According to r2SCAN+rVV10, La4AuAsTe2 [P2/m] has a states at the Fermi level per eV per atom of its element (La 5d) of 1.03, a states at the Fermi level per eV per atom of its element (La 4f) of 0.10, a states at the Fermi level per eV per atom of its element (Au 5d) of 0.053, a states at the Fermi level per eV per atom of its element (As 4s) of 0.003, a states at the Fermi level per eV per atom of its element (As 4p) of 0.069 and a states at the Fermi level per eV per atom of its element (Te 5s) of 0.010.
At the r2SCAN meta-GGA level, ordered Ta7W0.5Mo0.5 [P4/mmm] shows a states at the Fermi level per eV per atom of its element (Ta 5d) of 0.98, a states at the Fermi level per eV per atom of its element (W 5d) of 0.75 and a states at the Fermi level per eV per atom of its element (Mo 4d) of 0.77.
At the r2SCAN meta-GGA level, La3Ni6Zn2 [Im-3m] shows a states at the Fermi level per eV per atom of its element (La 5d) of 0.84, a states at the Fermi level per eV per atom of its element (La 4f) of 0.078, a states at the Fermi level per eV per atom of its element (Ni 3d) of 0.31 and a states at the Fermi level per eV per atom of its element (Zn 3d) of 0.009.
At the r2SCAN meta-GGA level, Pd3Au2In4 [C2/m] shows a states at the Fermi level per eV per atom of its element (Pd 4d) of 0.16, a states at the Fermi level per eV per atom of its element (Au 5d) of 0.069, a states at the Fermi level per eV per atom of its element (In 5s) of 0.090 and a states at the Fermi level per eV per atom of its element (In 5p) of 0.31.
According to r2SCAN meta-GGA, Zr2Ni6Zn [P-3m1] has a states at the Fermi level per eV per atom of its element (Zr 4d) of 0.68, a states at the Fermi level per eV per atom of its element (Ni 3d) of 0.43 and a states at the Fermi level per eV per atom of its element (Zn 3d) of 0.023.
At the r2SCAN meta-GGA level, Mn2MoAl [P4/mmm] shows a states at the Fermi level per eV per atom of its element (Mn 3d) of 0.46, a states at the Fermi level per eV per atom of its element (Mo 4d) of 1.04 and a states at the Fermi level per eV per atom of its element (Al 3p) of 0.17.
According to r2SCAN meta-GGA, La2Ru2Zn3 [C2/m] has a states at the Fermi level per eV per atom of its element (La 5d) of 0.42, a states at the Fermi level per eV per atom of its element (La 4f) of 0.095, a states at the Fermi level per eV per atom of its element (Ru 4d) of 0.86 and a states at the Fermi level per eV per atom of its element (Zn 3d) of 0.015.
At the r2SCAN meta-GGA level, ZrCuGa [P63/mmc] shows a states at the Fermi level per eV per atom of its element (Zr 4d) of 0.42, a states at the Fermi level per eV per atom of its element (Cu 3d) of 0.059, a states at the Fermi level per eV per atom of its element (Ga 4s) of 0.005 and a states at the Fermi level per eV per atom of its element (Ga 4p) of 0.094.
At the r2SCAN+rVV10 level, Ba4RhCuZn2 [P-6m2] shows a states at the Fermi level per eV per atom of its element (Ba 5d) of 0.74, a states at the Fermi level per eV per atom of its element (Rh 4d) of 0.37, a states at the Fermi level per eV per atom of its element (Cu 3d) of 0.042 and a states at the Fermi level per eV per atom of its element (Zn 3d) of 0.006.
At the r2SCAN meta-GGA level, YIn2Ga [P4/mmm] shows a states at the Fermi level per eV per atom of its element (Y 4d) of 0.57, a states at the Fermi level per eV per atom of its element (In 5s) of 0.089, a states at the Fermi level per eV per atom of its element (In 5p) of 0.27, a states at the Fermi level per eV per atom of its element (Ga 4s) of 0.13 and a states at the Fermi level per eV per atom of its element (Ga 4p) of 0.30.
At the r2SCAN meta-GGA level, Y2AgC [P21/m] shows a states at the Fermi level per eV per atom of its element (Y 4d) of 0.67, a states at the Fermi level per eV per atom of its element (Ag 4d) of 0.037 and a states at the Fermi level per eV per atom of its element (C 2p) of 0.13.
According to r2SCAN meta-GGA, Ti8Mo2Fe [C2/m] has a states at the Fermi level per eV per atom of its element (Ti 3d) of 0.91, a states at the Fermi level per eV per atom of its element (Mo 4d) of 0.45 and a states at the Fermi level per eV per atom of its element (Fe 3d) of 0.46.